First-principles data

initially clean Cu2O(111) with 0.8 adsorbed HBr molecules per nm², periodic surface cell, 1.24 nm² in area; r2SCAN+rVV10 (remark: a rebuilt layer, which a real surface needn't reach; its electronic state is in doubt); mean Bader charge of added Br bonded to 2 Cu -0.43 e; average Br–Cu bond length of added Br bonded to 2 Cu 2.320 Å
hydroxylated bixbyite Y2O3(111), with 3.1 bridging OH per nm², after replacing 0.5 OH per nm² by Br, periodic surface cell, 1.94 nm² in area; r2SCAN+rVV10; mean Bader charge of added Br bonded to 3 Y -0.81 e; average Br–Y bond length of added Br bonded to 3 Y 3.096 Å
GaN(10-10):F,H (one F per top Ga, one H per top N) + 1.0 HF nm⁻², periodic surface cell, 0.99 nm² in area; r2SCAN+rVV10; mean Bader charge of added F bonded to 1 H -0.77 e; average F–H bond length of added F bonded to 1 H 0.946 Å
initially clean a-Al2O3 with substitutional S_O at an areal density of 5.4 nm⁻², periodic surface cell, 1.11 nm² in area; r2SCAN+rVV10 (remark: a rebuilt layer, which a real surface needn't reach; one patch of a glass that a learned potential made); mean Bader charge of added S bonded to 2 Al -1.54 e; average S–Al bond length of added S bonded to 2 Al 2.187 Å